Computed values

Within ωB97X-D3(BJ), gaseous Ta(tBu)F4⁺ (doublet, cation of: (tert-butyl)tetrafluorotantalum) is found to have a distance from central Ta to ligand C of 2.511 Å, a distance from central Ta to ligand F of 1.828 Å, a smallest C–Ta–F bond angle of 83 °, a largest carbon–tantalum–fluorine bond angle of 180 °, a F-Ta-F bond angle (min.) of 96 ° and a largest F–Ta–F bond angle of 119 °. gaseous TaMeCl (name: chloro(methyl)tantalum) was studied in ωB97X-D3(BJ) (remark: a ground state's spin is unsure), where its r(Ta-C) equals 2.150 Å, its r(Ta-Cl) equals 2.307 Å and its C–Ta–Cl angle equals 140 °. gaseous Ta(iPr)F4⁻ (doublet, anion of: tetrafluoro(isopropyl)tantalum) was studied in ωB97X-D3(BJ), where its distance from central Ta to ligand C equals 2.192 Å, its distance from the Ta centre to the nearest ligand F atom equals 1.947 Å, its maximum centre-to-ligand Ta–F distance equals 1.958 Å, its smallest C–Ta–F bond angle equals 86 °, its largest carbon–tantalum–fluorine bond angle equals 114 ° and its F-Ta-F bond angle (min.) equals 84 °. the transition state of the gas-phase silylation Ta(CH3)3Cl2 + SiH4 → Ta(SiH3)(CH3)2Cl2 + CH4 (singlet path) was studied in ωB97X-D3(BJ), where its breaking Ta–C bond length equals 2.38 Å, its Ta–C Mayer BO (bond being broken) equals 0.71, its breaking H–Si bond length equals 1.75 Å, its H–Si Mayer BO (bond being broken) equals 0.36, its Ta···Si separation in the nascent bond equals 2.65 Å and its Mayer bond index for the forming Ta-Si bond equals 0.66. gaseous Ta(vinyl)F4 (name: tetrafluoro(vinyl)tantalum) was studied in ωB97X-D3(BJ), where its distance from central Ta to ligand C equals 2.118 Å, its distance from the Ta centre to the nearest ligand F atom equals 1.861 Å, its maximum centre-to-ligand Ta–F distance equals 1.885 Å, its smallest C–Ta–F bond angle equals 88 °, its largest carbon–tantalum–fluorine bond angle equals 116 ° and its F-Ta-F bond angle (min.) equals 91 °.